GaAlS3 in Cc
functional: HSE06 hybrid DFT
computed band-gap energy: 3.36 eV

HfZrSnS6 (hafnium zirconium tin sulfide) in Cm
functional: HSE06+D3(BJ)
computed band-gap energy: 1.26 eV

Zr2CSb in P63/mmc
functional: LAK
computed band-gap energy: 0.00 eV

Y3Ru2In intermetallic in P4/mmm, (110)-plane biaxial strain: +1%
functional: BEEF-vdW
computed band-gap energy: 0.00 eV

Mo3SSe4Te in Cm, under biaxial strain of -3.6% in the (100) plane, other dimensions fixed
functional: TASK
computed band-gap energy: 1.10 eV

Al3Ni2 intermetallic in Immm, (100)-plane biaxial strain: +2%
functional: optB88-vdW
computed band-gap energy: 0.00 eV

InAlAsSb in P-4m2
functional: r2SCAN meta-GGA
computed band-gap energy: 0.60 eV

silver aluminium sulfide (AgAlS2) in P3m1
functional: HSE12
computed band-gap energy: 3.19 eV
observed: AgAlS2 (chalcopyrite, I-42d): band gap 3.13 eV

MgGeSbAsO8 in Cm
functional: r2SCAN meta-GGA
remark: doubtful: two programs disagree under PBEsol
computed band-gap energy: 2.02 eV

layered LiCoO2 in R-3m
functional: DFT (PBEsol)
remark: doubtful
computed band-gap energy: 0.97 eV

Ca4Au4AsP3 in Fmm2
functional: HISS
computed band-gap energy: 0.00 eV

BFCl2 in Cmcm
functional: RS-DDH
computed band-gap energy: 9.84 eV

chalcopyrite CdSiAs2 in I-42d, +3% shear strain between [110] and [001]
functional: SCAN+rVV10
computed band-gap energy: 0.98 eV
observed: unstrained CdSiAs2 (chalcopyrite, I-42d): band gap 1.55 eV (298 K, direct)

Ge2Te5 in C2/m, in the Sn2Te5 lattice
functional: evGW0@r²SCAN
computed band-gap energy: 1.09 eV

ordered Ga0.5In0.5Bi in R3m
functional: N12-SX
computed band-gap energy: 0.00 eV

SrZn2InSi in I4mm
functional: HSE12s
computed band-gap energy: 0.00 eV